Q: What does r2SCAN give for La4Co2Sn5 [Amm2]?
A: The largest local moment is 1.73 Bohr magnetons, the net magnetization is 0.00 T, the abs((N_↑ − N_↓)/(N_↑ + N_↓)) at E_F is 0.00 % and the lowest energy among non-FM spin configurations, referenced to FM is -20 meV per magnetic atom.

Task: estimate the r2SCAN result for MgVSi2O6 [C2/c].
Answer: shear modulus of elasticity 81 GPa and modulus of elasticity 200 GPa

Q: What does G0W0@r2SCAN, before the exciton give for pyrochlore yttrium digermanate?
A: The theoretical G0W0 band gap without excitonic effects is 5.83 eV.

Task: estimate the r2SCAN+rVV10 result for the Ba4Ti3O10 (010) surface [Cmce].
Answer: surface energy 0.92 J/m²